Crystal  Space group  Case  Theory  Average volume per atom [Å3/atom]
NiC2N2SeS  Cm, #8  -1.5% axial strain in the [010] direction  rVV10  16.7
CaMg3P2N6  P1, #1  -  DFT (PBEsol)  11.5